We ran r²SCAN+rVV10 on In3Ni3Rh3ScY2 (Imm2, no. 44) and found that its electronic DOS in a window of about ±0.4 eV centered on the Fermi energy is 0.626 states/eV per atom.
We ran BEEF-vdW on Sn4Co2Fe (I4/mmm, no. 139) and found that its electronic DOS in a window of about ±0.2 eV centered on the Fermi energy is 0.739 states/eV per atom, its spin polarisation of the electronic states near the Fermi level is -20.91 % and its maximum site-projected spin moment is 1.897 Bohr magnetons.